r²SCAN run on amorphous InGaZnO4, In atom (with a share of the trapped electrons; neighbours O at 2.07, 2.17 and 2.19 Å; nearest metal Ga at 2.66 Å; 1.62 Å from the defect) at an O vacancy (charge 0; the missing O was bonded to 1 In, 1 Ga and 1 Zn; nearest metals In at 1.6 Å, Ga at 1.7 Å, Zn at 2.2 Å, Zn at 3.0 Å and Ga at 3.6 Å) (remark: a learned potential made the glass) finished: defect-induced increase in the s-electron population of the atom's sphere = 0.12